Computed values

crystal & symmetry & theory & result \\
\hline
monoclinic BiSnGa2 & P21/m & r2SCAN+rVV10 & number of electrons in occupied 4s states per Ga atom 1.2; DOS-weighted average of E − E_F over occupied Ga 4s states -5.77 eV; number of electrons in occupied 4p states per Ga atom 1.9; DOS-weighted average of E − E_F over occupied Ga 4p states -4.19 eV; number of electrons in occupied 5s states per Sn atom 1.5; DOS-weighted average of E − E_F over occupied Sn 5s states -6.67 eV \\
orthorhombic SrLiAs & Pnma & DFT (r2SCAN) & Sr quadrupolar coupling constant C_Q (absolute value) 21.1 MHz; max. NQR freq. (Sr) 3.51 MHz; V_zz at the As nucleus 3.92 ×10²¹ V/m²; As-site field-gradient asymmetry parameter 0.09; As quadrupolar coupling constant C_Q (absolute value) 29.5 MHz; max. NQR freq. (As) 14.8 MHz \\
H10B2N2 & Pc & r2SCAN+rVV10 & m_e* (4° from [100]) 0.95 m_0; m_e*[010] 1.1 m_0; m_e* at 4° from the ab-plane normal 4.2 m_0 \\
orthorhombic Eu3O4Br & Cmcm & DFT (r2SCAN) & V/N 18.3 Å^3/atom \\
ScNi5Al4 & P4/mmm & DFT (r2SCAN) & bare plasma frequency ω_pl 5.72 eV; root-mean-square Fermi velocity 5.37 ×10⁵ m/s; ρλ 8.72 ×10⁻¹⁶ Ω m²; ħω_p,min 4.48 eV; ω_p,max 6.25 eV; figure of merit ρλ along the optimal transport axis 7.60 ×10⁻¹⁶ Ω m² \\
Mn3Ni3As2P & P-62m & DFT (r2SCAN) & density of states at the Fermi level 0.37 per eV per atom \\
tetragonal C2H10Cl2N2Pt & P4/mnc & r2SCAN+rVV10 & V_zz at the N nucleus -3.48 ×10²¹ V/m²; N-site field-gradient asymmetry parameter 0.68; N quadrupolar coupling constant C_Q (absolute value) 1.72 MHz; max. NQR freq. (N) 1.58 MHz; V_zz at the C nucleus 3.36 ×10²¹ V/m²; C-site field-gradient asymmetry parameter 0.01 \\
monoclinic SnInPd4 & C2/m & DFT (r2SCAN) & Re(ε) at 633 nm -6.9; imaginary relative permittivity (2nk) at 633 nm 9.2 \\
rhombohedral Ga2Cu2Y2La & R-3m & DFT (r2SCAN) & intensity reflection coefficient at 450 nm 44 %; intensity reflection coefficient at 550 nm 51 %; intensity reflection coefficient at 633 nm 53 %; intensity reflection coefficient at 650 nm 53 % \\
orthorhombic Cu3Pt2Y & Imm2 & DFT (r2SCAN) & interband part of Im ε(ω) at a photon energy of 3 eV 12; interband part of Im ε(ω) at a photon energy of 5 eV 7.7 \\
orthorhombic V2Ba2TeO10 & Pbca & DFT (r2SCAN) & hole eff. mass (a direction) 5.7 m_0; effective mass of holes in the c direction 7.9 m_0; hole mass along the b-axis 24 m_0 \\
monoclinic TiSc2Na2S6 & C2/m & DFT (r2SCAN) & energy separation ΔE to the next valence band 0.02 eV \\